Computed values

We ran DFT (r2SCAN) on orthorhombic Ba3PdAg (space group No. 63) and found that its ħω_p (intraband, unscreened) is 2.30 eV, its lowest of the three principal unscreened plasma energies is 1.84 eV, its lowest bulk plasmon energy is 7.92 eV, its LSPR quality factor −ε′/ε″ (λ = 633 nm) is 0.32, its solar absorptance αs (opaque) is 48 % and its visible light transmission (VLT) through a 10 nm film is 48 %.

When orthorhombic SrPdPtIn5 (space group No. 44) is calculated with DFT (r2SCAN), the ħω_p (intraband, unscreened) is 4.67 eV, the lowest of the three principal unscreened plasma energies is 4.20 eV, the lowest bulk plasmon energy is 11.75 eV, the LSPR quality factor −ε′/ε″ (λ = 633 nm) is 0.58, the solar absorptance αs (opaque) is 34 % and the visible light transmission (VLT) through a 10 nm film is 24 %.

When tetragonal Sr2Pd3AgSn4 (space group No. 115) is calculated with DFT (r2SCAN), the ħω_p (intraband, unscreened) is 4.92 eV, the lowest of the three principal unscreened plasma energies is 3.62 eV, the lowest bulk plasmon energy is 11.62 eV, the LSPR quality factor −ε′/ε″ (λ = 633 nm) is 1.2, the solar absorptance αs (opaque) is 33 % and the visible light transmission (VLT) through a 10 nm film is 46 %.

We ran DFT (r2SCAN) on AgZn4Ga5 (space group C2/m) and found that its ħω_p (intraband, unscreened) is 7.56 eV, its lowest of the three principal unscreened plasma energies is 6.29 eV, its lowest bulk plasmon energy is 13.04 eV, its LSPR quality factor −ε′/ε″ (λ = 633 nm) is 1.1, its solar absorptance αs (opaque) is 17 % and its visible light transmission (VLT) through a 10 nm film is 11 %.

When tetragonal PrBi (praseodymium bismuthide) (space group No. 123) is calculated with r²SCAN+rVV10, the ħω_p (intraband, unscreened) is 3.86 eV, the lowest of the three principal unscreened plasma energies is 2.59 eV, the lowest bulk plasmon energy is 14.09 eV, the solar absorptance αs (opaque) is 46 %, the visible light transmission (VLT) through a 10 nm film is 23 % and the spectral width of the indefinite-permittivity range is 0.12 eV.

When tetragonal La4Ag3Ga (space group No. 123) is calculated with DFT (r2SCAN), the ħω_p (intraband, unscreened) is 3.50 eV, the lowest of the three principal unscreened plasma energies is 2.57 eV, the lowest bulk plasmon energy is 10.92 eV, the LSPR quality factor −ε′/ε″ (λ = 633 nm) is 0.32, the solar absorptance αs (opaque) is 40 % and the visible light transmission (VLT) through a 10 nm film is 31 %.

We ran DFT (r2SCAN) on orthorhombic LaPd6Au6 (space group No. 71) and found that its ħω_p (intraband, unscreened) is 4.32 eV, its lowest of the three principal unscreened plasma energies is 4.19 eV, its LSPR quality factor −ε′/ε″ (λ = 633 nm) is 0.25, its solar absorptance αs (opaque) is 39 %, its visible light transmission (VLT) through a 10 nm film is 28 % and its spectral width of the indefinite-permittivity range is 0.00 eV.

We ran DFT (r2SCAN) on tetragonal YTiIr2Ga (space group No. 119) and found that its ħω_p (intraband, unscreened) is 3.75 eV, its lowest of the three principal unscreened plasma energies is 3.30 eV, its lowest bulk plasmon energy is 14.74 eV, its solar absorptance αs (opaque) is 46 %, its visible light transmission (VLT) through a 10 nm film is 19 % and its spectral width of the indefinite-permittivity range is 0.00 eV.

We ran DFT (r2SCAN) on rhombohedral Y3ScRh8 (space group No. 160) and found that its ħω_p (intraband, unscreened) is 3.58 eV, its lowest of the three principal unscreened plasma energies is 3.51 eV, its lowest bulk plasmon energy is 9.78 eV, its LSPR quality factor −ε′/ε″ (λ = 633 nm) is 0.48, its solar absorptance αs (opaque) is 32 % and its visible light transmission (VLT) through a 10 nm film is 17 %.

When NbMo (space group Cmmm) is calculated with DFT (r2SCAN), the ħω_p (intraband, unscreened) is 8.17 eV, the lowest of the three principal unscreened plasma energies is 7.96 eV, the lowest bulk plasmon energy is 11.10 eV, the LSPR quality factor −ε′/ε″ (λ = 633 nm) is 0.19, the solar absorptance αs (opaque) is 31 % and the visible light transmission (VLT) through a 10 nm film is 14 %.

We ran DFT (r2SCAN) on orthorhombic Y3GaC3 (space group No. 51) and found that its ħω_p (intraband, unscreened) is 3.35 eV, its lowest of the three principal unscreened plasma energies is 2.29 eV, its lowest bulk plasmon energy is 12.12 eV, its solar absorptance αs (opaque) is 55 %, its visible light transmission (VLT) through a 10 nm film is 39 % and its spectral width of the indefinite-permittivity range is 0.00 eV.

We ran DFT (r2SCAN) on La2Pd9Bi (space group P4/mmm) and found that its ħω_p (intraband, unscreened) is 3.02 eV, its lowest of the three principal unscreened plasma energies is 2.19 eV, its lowest bulk plasmon energy is 9.83 eV, its solar absorptance αs (opaque) is 48 %, its visible light transmission (VLT) through a 10 nm film is 21 % and its spectral width of the indefinite-permittivity range is 0.00 eV.

We ran DFT (r2SCAN) on cubic Ti2IrCu (space group No. 225) and found that its ħω_p (intraband, unscreened) is 3.58 eV, its lowest bulk plasmon energy is 7.53 eV, its solar absorptance αs (opaque) is 44 %, its visible light transmission (VLT) through a 10 nm film is 33 % and its mean imaginary part of the interband dielectric function from 800 to 2500 nm is 43.

When tetragonal CeMo2Si2C (space group No. 123) is calculated with DFT (r2SCAN), the ħω_p (intraband, unscreened) is 2.61 eV, the lowest bulk plasmon energy is 17.36 eV, the solar absorptance αs (opaque) is 45 %, the visible light transmission (VLT) through a 10 nm film is 23 %, the spectral width of the indefinite-permittivity range is 0.00 eV and the mean imaginary part of the interband dielectric function from 800 to 2500 nm is 39.

When orthorhombic SrRh2Ge (space group No. 63) is calculated with DFT (r2SCAN), the ħω_p (intraband, unscreened) is 1.90 eV, the lowest of the three principal unscreened plasma energies is 1.50 eV, the lowest bulk plasmon energy is 12.40 eV, the LSPR quality factor −ε′/ε″ (λ = 633 nm) is 0.03, the solar absorptance αs (opaque) is 46 % and the visible light transmission (VLT) through a 10 nm film is 33 %.

When tetragonal CaTiPd6 (space group No. 123) is calculated with DFT (r2SCAN), the ħω_p (intraband, unscreened) is 3.64 eV, the lowest of the three principal unscreened plasma energies is 3.56 eV, the lowest bulk plasmon energy is 9.06 eV, the LSPR quality factor −ε′/ε″ (λ = 633 nm) is 0.27, the solar absorptance αs (opaque) is 42 % and the visible light transmission (VLT) through a 10 nm film is 19 %.

We ran DFT (r2SCAN) on orthorhombic Nb6Si5 (space group No. 72) and found that its ħω_p (intraband, unscreened) is 2.55 eV, its lowest of the three principal unscreened plasma energies is 2.00 eV, its lowest bulk plasmon energy is 20.84 eV, its solar absorptance αs (opaque) is 43 %, its visible light transmission (VLT) through a 10 nm film is 22 % and its spectral width of the indefinite-permittivity range is 0.00 eV.

We ran r²SCAN+rVV10 on hexagonal Ba2Pd (space group No. 186) and found that its ħω_p (intraband, unscreened) is 2.14 eV, its lowest of the three principal unscreened plasma energies is 2.09 eV, its lowest bulk plasmon energy is 6.11 eV, its LSPR quality factor −ε′/ε″ (λ = 633 nm) is 0.09, its solar absorptance αs (opaque) is 52 % and its visible light transmission (VLT) through a 10 nm film is 46 %.

We ran DFT (r2SCAN) on hexagonal NdCdTl (space group No. 194) and found that its ħω_p (intraband, unscreened) is 3.51 eV, its lowest bulk plasmon energy is 10.55 eV, its solar absorptance αs (opaque) is 45 %, its visible light transmission (VLT) through a 10 nm film is 24 %, its spectral width of the indefinite-permittivity range is 0.00 eV and its mean imaginary part of the interband dielectric function from 800 to 2500 nm is 31.

We ran DFT (r2SCAN) on Sc8Ni2Ru (space group C2/m) and found that its ħω_p (intraband, unscreened) is 2.09 eV, its lowest of the three principal unscreened plasma energies is 1.55 eV, its lowest bulk plasmon energy is 12.93 eV, its solar absorptance αs (opaque) is 49 %, its visible light transmission (VLT) through a 10 nm film is 27 % and its spectral width of the indefinite-permittivity range is 0.00 eV.

We ran DFT (r2SCAN) on TbTl (space group Pm-3m) and found that its ħω_p (intraband, unscreened) is 4.20 eV, its lowest bulk plasmon energy is 4.60 eV, its transparency bandwidth above the plasmon resonance is 0.00 eV, its LSPR quality factor −ε′/ε″ (λ = 633 nm) is 0.23, its solar absorptance αs (opaque) is 37 % and its visible light transmission (VLT) through a 10 nm film is 19 %.

We ran r²SCAN+rVV10 on orthorhombic Ba3Au3As2 (space group No. 63) and found that its ħω_p (intraband, unscreened) is 1.43 eV, its lowest of the three principal unscreened plasma energies is 0.60 eV, its lowest bulk plasmon energy is 10.63 eV, its solar absorptance αs (opaque) is 60 %, its visible light transmission (VLT) through a 10 nm film is 32 % and its spectral width of the indefinite-permittivity range is 0.13 eV.

When Zr2As (space group I4/mmm) is calculated with DFT (r2SCAN), the ħω_p (intraband, unscreened) is 3.93 eV, the lowest of the three principal unscreened plasma energies is 2.83 eV, the lowest bulk plasmon energy is 18.34 eV, the LSPR quality factor −ε′/ε″ (λ = 633 nm) is 0.24, the solar absorptance αs (opaque) is 41 % and the visible light transmission (VLT) through a 10 nm film is 27 %.

We ran DFT (r2SCAN) on orthorhombic CaPd2Al5 (space group No. 71) and found that its ħω_p (intraband, unscreened) is 5.30 eV, its lowest of the three principal unscreened plasma energies is 4.93 eV, its lowest bulk plasmon energy is 14.47 eV, its LSPR quality factor −ε′/ε″ (λ = 633 nm) is 0.30, its solar absorptance αs (opaque) is 36 % and its visible light transmission (VLT) through a 10 nm film is 24 %.

When rhombohedral Nb7Rh (space group No. 166) is calculated with DFT (r2SCAN), the ħω_p (intraband, unscreened) is 5.84 eV, the lowest bulk plasmon energy is 10.78 eV, the LSPR quality factor −ε′/ε″ (λ = 633 nm) is 0.39, the solar absorptance αs (opaque) is 30 %, the visible light transmission (VLT) through a 10 nm film is 16 % and the spectral width of the indefinite-permittivity range is 0.00 eV.

When V4AlGeC2 (space group P-6m2) is calculated with DFT (r2SCAN), the ħω_p (intraband, unscreened) is 3.80 eV, the lowest of the three principal unscreened plasma energies is 1.66 eV, the lowest bulk plasmon energy is 19.19 eV, the solar absorptance αs (opaque) is 46 %, the visible light transmission (VLT) through a 10 nm film is 26 % and the spectral width of the indefinite-permittivity range is 0.00 eV.

We ran DFT (r2SCAN) on Pt9In2Sn (space group P4/mmm) and found that its ħω_p (intraband, unscreened) is 3.44 eV, its lowest of the three principal unscreened plasma energies is 3.19 eV, its lowest bulk plasmon energy is 22.57 eV, its solar absorptance αs (opaque) is 39 %, its visible light transmission (VLT) through a 10 nm film is 11 % and its spectral width of the indefinite-permittivity range is 0.00 eV.

When Ca2Au4AlSi3 (space group P-4m2) is calculated with DFT (r2SCAN), the ħω_p (intraband, unscreened) is 5.64 eV, the lowest of the three principal unscreened plasma energies is 5.58 eV, the lowest bulk plasmon energy is 14.68 eV, the LSPR quality factor −ε′/ε″ (λ = 633 nm) is 0.23, the solar absorptance αs (opaque) is 39 % and the visible light transmission (VLT) through a 10 nm film is 37 %.

We ran DFT (r2SCAN) on monoclinic ordered NiTe0.5Se0.5 (space group No. 8) and found that its ħω_p (intraband, unscreened) is 3.20 eV, its lowest of the three principal unscreened plasma energies is 1.83 eV, its lowest bulk plasmon energy is 17.95 eV, its LSPR quality factor −ε′/ε″ (λ = 633 nm) is 0.78, its solar absorptance αs (opaque) is 36 % and its visible light transmission (VLT) through a 10 nm film is 41 %.

When orthorhombic ZrW6Mo5 (space group No. 71) is calculated with DFT (r2SCAN), the ħω_p (intraband, unscreened) is 6.06 eV, the lowest of the three principal unscreened plasma energies is 5.76 eV, the lowest bulk plasmon energy is 15.25 eV, the LSPR quality factor −ε′/ε″ (λ = 633 nm) is 0.05, the solar absorptance αs (opaque) is 35 % and the visible light transmission (VLT) through a 10 nm film is 17 %.

When monoclinic Au3Bi2Sb2 (space group No. 12) is calculated with r²SCAN+rVV10, the ħω_p (intraband, unscreened) is 5.89 eV, the lowest of the three principal unscreened plasma energies is 4.41 eV, the lowest bulk plasmon energy is 10.58 eV, the LSPR quality factor −ε′/ε″ (λ = 633 nm) is 0.62, the solar absorptance αs (opaque) is 28 % and the visible light transmission (VLT) through a 10 nm film is 21 %.

We ran r²SCAN+rVV10 on tetragonal La2MgBi (space group No. 123) and found that its ħω_p (intraband, unscreened) is 2.53 eV, its lowest of the three principal unscreened plasma energies is 1.87 eV, its lowest bulk plasmon energy is 11.32 eV, its solar absorptance αs (opaque) is 48 %, its visible light transmission (VLT) through a 10 nm film is 20 % and its spectral width of the indefinite-permittivity range is 0.00 eV.